Calculated properties

H interstitial in amorphous In-Ga-Sn-O (In:Ga:Sn = 1:1:1), mean over sites / hybrid DFT (HSE06) (remark: a learned potential made the glass; not checked against measurements; the RPA puts such levels lower in energy; some of its traps are shallow in r2SCAN, and may ionise in a larger cell) / transition level ε(+1/-1) measured down from the CBM -0.66 eV / (+1/-1) charge transition level below the conduction band minimum, after any downhill hop in each charge state -0.67 eV
V_O near the SiO2/relaxed Si0.25Ge0.75(001) interface, 1.4 Å into the amorphous SiO2 from interface 1, total charge 0, reaction: Si-Si + H2 → Si-H + H-Si / HISS + transition-state theory with a kT/h prefactor (remark: one path at one site in one model; the reactants have a lower arrangement; not checked against measurements) / log₁₀ of the forward reaction rate (s⁻¹) including zero-point energy at 125 °C -22.8 / log₁₀ of the forward reaction rate (s⁻¹) including zero-point energy at 400 °C -8.0
cubic yttria (Ia-3), N_O–V_O complex, charge 0, spin 1/2, about C1 symmetry, nucleus: N with 4 Y at 2.20 to 2.28 Å, part of the defect, 4.51 Å from the atom with the most spin / hybrid DFT (HSE06) / principal component of A(¹⁴N) with the smallest absolute value 2.30 MHz / intermediate-magnitude principal value of the ¹⁴N hyperfine tensor 2.42 MHz / ¹⁴N hyperfine A-tensor eigenvalue with the largest absolute value 5.89 MHz / core spin-polarisation contribution to the ¹⁴N Fermi contact term -0.97 MHz
reaction Ir(EtCp)* → Ir(cyclo[C(CH2CH2)CHCHCHCH])* + H* on Ir(100) / harmonic transition-state theory on r²SCAN+rVV10//rev-vdW-DF2 (remark: the same calculation in rev-vdW-DF2 missed its lab check on barriers) / log₁₀ of the forward rate constant kf (s⁻¹) at 200 °C 7.6 / log₁₀ of the forward rate constant kf (s⁻¹) at 300 °C 8.4 / log₁₀ of the forward rate constant kf (s⁻¹) at 400 °C 8.9
amorphous In-Ga oxide (In:Ga = 2:1), O atom (bonded to 3 In at 2.05 to 2.15 Å), defect-free, quenched sample 7 / HSE06 on r²SCAN geometries (remark: such values missed their lab check; a learned potential made the glass) / nuclear quadrupole coupling constant C_Q of ¹⁷O 3.85 MHz
the aqueous cleavage of the Ge-O bond of Ge(GeH3)2(OH)-OGeH3 (a cluster model of germanium's native oxide) by F⁻, 3 further explicit waters, etchant at 1 mol/L, associative path / PBE0-D3(BJ)/SMD//B3LYP-D4 (remark: this method missed its lab check) / Gibbs free energy of activation ΔG‡ at 25 °C for the greatest climb from the reactants or any previously reached minimum 76.0 kJ/mol / log10 k (Eyring, per bond, k in s⁻¹, 25 °C, 1 M etchant) -0.5
amorphous In-Ga-Zn-O (In:Ga:Zn = 1:3:6), Ga atom (bonded to 4 O; 3.25 Å from the defect) at an O vacancy holding one H (charge +1; as H on metal; the missing O was bonded to 1 Ga and 3 Zn; nearest metals Ga at 1.8 Å, Zn at 2.0 Å, Zn at 2.3 Å, Zn at 2.8 Å and Ga at 3.4 Å) / DFT (r2SCAN) (remark: such values missed their lab check; a learned potential made the glass) / ⁷¹Ga quadrupole coupling constant (C_Q) 18.1 MHz / electric field gradient asymmetry parameter 0.64
Hf_Co defect 3.8 Å beneath the Co/Si-terminated (110) surface of CoSi2, Hf relaxes off the site / BEEF-vdW on rescaled rev-vdW-DF2 geometries (remark: the same calculation in rev-vdW-DF2 missed its lab check on pure metals) / E_sub (Hf from Hf(s), Co to FM Co(s)) 2.17 eV
(Na, Sc)-codoped w-ZnO with Na on 8.33% and Sc on 8.33% of cation sites, stress-free, one quasi-random Zn40Na4Sc4O48 cell / r²SCAN+rVV10 / crystal volume per cation-sublattice site 24.19 Å3 / lattice parameter ratio c/a 1.576 / average internal parameter u 0.3881
hydroxylated α-cristobalite SiO2(101) (single silanols, 4.9 OH/nm²), gain peak (mostly the O-H stretch of hydrogen-bonded OH bonded to Hf and Si) in the infrared difference spectrum (after less before, reacting groups only, field normal to the surface, 20 cm-1 line width) of the step O-HfI3* + H2O → O-HfI2(OH)* + HI (earlier: HfI4 binds at O-H and loses I as HI), 1.6 nm² cell / r²SCAN+rVV10 (remark: not checked against measurements; the product may have lower forms) / increase in infrared intensity per cell (equivalent single line of the same height) 95 km/mol
baddeleyite-type hafnia, Sn_Hf–Li_i complex, charge -1, atom: O with 1 Li at 1.93 Å and 3 Hf at 2.14 to 2.25 Å, 1.9 Å from the defect / PBEsol ΔSCF on r²SCAN geometries (remark: such values missed their lab check) / O 1s binding energy shift with respect to the corresponding site in the pristine bulk -0.68 eV / O 1s core-level shift with respect to the site-averaged pristine bulk value -0.44 eV
chd(ads) → cyclo[CH2CHCHCHCHCH](ads) + H(ads) on Br-precovered Mo(110) (5.3 Br per nm²), 1.12 nm² cell, chd: 1,3-cyclohexadiene / rev-vdW-DF2 (remark: this method missed its lab check on clean surfaces' barriers; the layer rearranges into a higher form than its reference, and a lower one may exist) / Ea from the adsorbed reactant 0.23 eV / ΔEa,app (covered − clean), with gas-phase reference states 1.25 eV
acidic Si–O hydrolysis (cluster: Si(OSiH3)2F-OSiH3, model for: SiO2, etchant: aq. H3O⁺), 3 further explicit waters, etchant at 1 mol/L, associative path / r²SCAN-D4/SMD//B3LYP-D4 (remark: this method missed its lab check; in ωB97M-V/SMD it lies below a neighboring minimum, so is no barrier from that side; probably too high, as the hydronium must stay beside the bond) / free energy of the third transition state (Si-O bond breaking) with respect to the isolated reactants at 25 °C 77.8 kJ/mol
C (Fd-3m), Ge on C's site next to N on C's site, charge 0, spin 1/2, about Cs symmetry, nucleus: C with 4 C at 1.53 to 1.54 Å, 3.72 Å from the atom with the most spin, mean of 2 alike / hybrid DFT (HSE06) / carbon-13 contact hyperfine coupling 13.4 MHz / dipolar ¹³C hyperfine coupling constant T (A∥ = a_iso + 2T) 1.23 MHz / ∫(ρ↑ − ρ↓) dV over the atom's Voronoi cell 0.010 electrons / integrated s spin density inside the atomic PAW sphere 0.002 electrons / l = 1 component of the spin population in the atom's PAW sphere 0.005 electrons
amorphous Ga-Zn oxide (Ga:Zn = 2:1), Zn atom (bonded to 4 O; 3.30 Å from the defect) at an O vacancy with one H 3.4 Å away (charge +1; as H on metal; the missing O was bonded to 2 Ga and 1 Zn; the metals nearest to the vacant site are Ga at 1.7 Å, Ga at 2.0 Å, Zn at 2.1 Å, Ga at 3.3 Å and Zn at 3.4 Å) / DFT (r2SCAN) (remark: such values missed their lab check; a learned potential made the glass) / C_Q(⁶⁷Zn) 15.5 MHz / electric field gradient asymmetry parameter 0.29
reaction Ni(CH2CHCH2)(Cp)* → Ni(CH2CHCH2)* + (Cp)* on Ni-terminated δ-Ni2Si(100) (axes b < a < c) precovered with 1.9 CH2CHCH2 per nm², 1.05 nm² cell / harmonic transition-state theory on rev-vdW-DF2 (remark: this method missed its lab check on clean surfaces' barriers; the layer rearranges into a higher form than its reference, and a lower one may exist; an adsorbate's ring lies on the surface, and has nearly left its metal; may be too fast, as any rise to the separated fragments isn't counted) / log₁₀ of the forward rate constant kf (s⁻¹) at 200 °C 11.1 / log₁₀ of the forward rate constant kf (s⁻¹) at 300 °C 11.4 / log₁₀ of the forward rate constant kf (s⁻¹) at 400 °C 11.7
Ga-Zn-O in the amorphous phase (Ga:Zn at. ratio 1:2), O atom (neighbours Ga at 1.91 Å (which has 4 O), Zn at 2.00 Å (4 O), Zn at 2.00 Å (4 O), Zn at 2.04 Å (4 O)), defect-free, quenched sample 5, 1 eV broadening, energy scale calibrated to ZnO's measured peak / r²SCAN with a full core hole (remark: such values missed their lab check; a learned potential made the glass) / O K-edge absorption onset at a cross section of 0.25 Mb 532.62 eV / centroid energy of the O K-edge absorption spectrum between 528 and 548 eV 538.73 eV / photon energy of the 1st of 2 absorption maxima at the oxygen K edge 534.5 eV / O K-edge XAS peak position (peak 2 of 2) 537.1 eV
amorphous InGaZnO4 with a surface OH density of 6.9 nm⁻², C atom (in C3H7AlO; bonded to H, O and 2 C) of the adsorbed product of the step O-H* + O-AlMe(OiPr)* → (O)2Al(OiPr)* + CH4 (earlier: AlMe2(OiPr) monomer binds at O-H and loses Me as CH4), coverage 0.86 per nm² / PBEsol ΔSCF on r²SCAN+rVV10 geometries (remark: its lab check passed, but had no case like this; one small patch, and a learned potential made the glass; the surface is metastable, as it has a lower form; the product may have lower forms) / binding energy Eb of the carbon 1s level with respect to the vacuum level of the surface without adsorbates (calibrated to one measured line) 291.40 eV
cubic ruthenium aluminide (RuAl) (Pm-3m), antimony diffusion via vacancies, on Al's site, paired with a vacancy of Al / PBEsol on r²SCAN geometries (remark: the same calculation in r2SCAN missed its lab check; a structure wasn't relaxed in its final electronic state; the vacancy wasn't relaxed in its final electronic state) / activation energy of diffusion at a fixed vacancy concentration 3.15 eV
pair of Pt(111) electrodes separated by amorphous HfO2, Pt atom (bonded to 9 Pt at 2.77 to 3.06 Å and 2 Hf at 2.88 to 3.15 Å; 2.9 Å from the defect's centre; 0.3 Å outside the electrode's outer plane) at H on O's site (1.9 Å into the amorphous HfO2 from the electrode's outer plane) in a stack / LAK ΔSCF on r²SCAN geometries (remark: atoms' shifts narrowly missed their lab check; one small model of the interface; the stack has a lower, rebuilt form; includes a wider rearrangement of the stack; atoms move off their sites) / Pt 4f binding energy shift with respect to the same atom without the defect -0.18 eV
cubic cobalt aluminide (CoAl) (Pm-3m), point defect He_i, under 1 bar of He, if no compound forms / DFT (r2SCAN) (remark: not checked against measurements; run without spin, though r2SCAN would give the crystal moments) / log10 of the helium solubility (atoms per host atom) at 100 °C -86.3 / log10 of the helium solubility (atoms per host atom) at 400 °C -50.5 / log10 of the helium solubility (atoms per host atom) at 800 °C -34.0
gaseous WO2(OtBu)2, name: bis(tert-butoxo)dioxotungsten / G0W0@ωB97X-D3(BJ)//ωB97X-D3(BJ) (remark: not checked against measurements) / binding energy of the occupied level numbered 1 from the HOMO, degenerate sets counted once 10.6 eV / binding energy of the occupied level numbered 2 from the HOMO, degenerate sets counted once 11.0 eV / binding energy of the occupied level numbered 3 from the HOMO, degenerate sets counted once 11.2 eV / binding energy of the occupied level numbered 4 from the HOMO, degenerate sets counted once 12.1 eV / binding energy of the occupied level numbered 5 from the HOMO, degenerate sets counted once 12.4 eV / binding energy of the occupied level numbered 6 from the HOMO, degenerate sets counted once 12.7 eV
gas-phase dissociative electron attachment e⁻ + MoEtCl4 → MoEtCl3 + Cl⁻ / CCSD(T)//ωB97X-D3(BJ) (remark: not checked against measurements; some of this molecule's thresholds have a large triples correction) / 0 K thermochemical limit for the reaction -1.32 eV
diffusion of the pair of substitutional In and a vacancy on Al sites in bulk L12 Al3Sc / DFT (PBEsol) (remark: not checked against measurements) / activation barrier for migration 1.05 eV
amorphous In-Ga-Zn-O (In:Ga:Zn = 2:1:1), H atom (of a hydroxyl; nearest O at 0.972 and 2.41 Å; its O has Zn at 2.08 Å (which has 4 O), In at 2.17 Å (6 O), Zn at 2.21 Å (6 O)) at interstitial H (charge +1; as a hydroxyl; nearest metals Zn at 2.5 Å, In at 2.6 Å, Zn at 2.7 Å, Ga at 2.9 Å and Zn at 2.9 Å) / LAK on r²SCAN geometries (remark: such values missed their lab check, which had only other elements; a learned potential made the glass; includes a lasting rearrangement of the glass) / quadrupolar coupling C_Q(²H) 0.283 MHz / electric field gradient asymmetry parameter 0.06
α-Ga2O3 (R-3c) doped with Ta on 1.56% of the Ga sites (6.5×10²⁰ cm⁻³), periodic array of neutral dopants, at the undoped r2SCAN lattice, site symmetry 1 / DFT (r2SCAN) (remark: the same calculation in HSE06 missed its lab check; another form is close in energy, and other methods may prefer it) / relative change in optical effective mass due to spin-orbit coupling for the undoped host with rigid bands at the same electron density 0.0 %
bixbyite In2O3 (Ia-3), Sn on In's site next to Zn on In's site, charge +1, spin 1/2, on the In site with 6 O at a mean 2.19 Å and the In site with 6 O at a mean 2.19 Å, about C1 symmetry, nucleus: In with 6 O at 2.15 to 2.27 Å, 2.27 Å from the atom with the most spin / r²SCAN on HSE06 geometries (remark: a lower, rearranged state exists) / e²Qq/h of ¹¹⁵In 156 MHz / ∫(ρ↑ − ρ↓) dV over the atom's Voronoi cell -0.005 electrons
adsorbate-free Ru(0001), surface Ru atom (bonded to H and 9 Ru; level with the adsorbate-free surface's top heavy atom) beside intact adsorbed Pt(MeCp)Me3, coverage 0.99 per nm² / PBEsol ΔSCF on r²SCAN+rVV10 geometries (remark: its lab check passed, but had no case like this; partly dissociated, with a bond stretched by over 18%; at best metastable, as a reacted form is lower) / BE(Ru 3d5/2) relative to the Fermi edge with single-line experimental calibration 279.73 eV / Ru 3d5/2 binding energy shift relative to the substrate peak -0.27 eV
hexagonal vanadium aluminum carbide (V2AlC) (P6_3/mmc), MAX-phase structure, in tension along [0001], other stresses relaxed / DFT (r2SCAN) / lateral strain normal to both the tensile axis and [2-1-10] at 15% elongation -1.9 % / lateral strain normal to both the tensile axis and [2-1-10] at 17.5% elongation -2.0 % / lateral strain normal to both the tensile axis and [2-1-10] at 20% elongation -2.1 % / lateral strain normal to both the tensile axis and [2-1-10] at 22.5% elongation -2.1 % / lateral strain normal to both the tensile axis and [2-1-10] at 25% elongation -2.1 %
β-gallium(III) oxide, C_O–V_O complex, on the O site with 3 Ga neighbours at a mean 1.91 Å and the O site with 4 Ga neighbours at a mean 2.01 Å, net spin 1 μB at charge +1 and 0 μB at charge 0, in a metastable form at charge +1 / DD-r²SCAN + one-dimensional multiphonon theory with HSE06 coupling (remark: one charge is never the lowest (negative U); other routes probably dominate; depends on where the coupling is taken; such values missed their lab check badly, and real capture can be far faster) / electron-capture cross section of the +1 charge state at 300 K, direct multiphonon process 1.9e-17 cm²
zinc-blende indium phosphide (F-43m), point defect Ga_P, in its lowest form at each charge / hybrid DFT (HSE06) (remark: the same atoms are lower as another defect; the spin is unsure) / one third of the trace of the isotropic elastic dipole tensor, Tr(P)/3, in the +1 charge state with the Fermi energy at the valence-band edge (positive if the defect expands the lattice) 5.8 eV
Br-terminated Si(100)-(2×1) (one Br per dimer atom), one impact of a neutral 5 eV F atom, incident along the normal, aimed at a point 0.1 Å from the highest Si atom, on a line that passes 0.77 Å from Br 2.1 Å above the top and 0.10 Å from Si at the top, slab at 0 K, at the moment of the greatest force on the projectile / DFT (r2SCAN) (remark: not checked against measurements; one trajectory, not a mean) / potential energy V (zero for the slab at rest with the projectile far away) 2.80 eV